Crystal & Case & Functional & Remark & Bader effective charge of ruthenium in the ground state [e] & Bader charge of Ru with the core hole (hole charge included) [e] \\
\hline
Ru(0001), with a full layer of H in fcc hollows & surface Ru atom (bonded to 2 H and 9 Ru, and to Cl of the adsorbate; level with the adsorbate-free surface's top heavy atom) beside reacted ClF3 (split into ClF2 (on Ru) and F (on Ru)), coverage 0.99 per nm² & r2SCAN on r2SCAN+rVV10 geometries & other products may be lower & 0.23 & -0.08 \\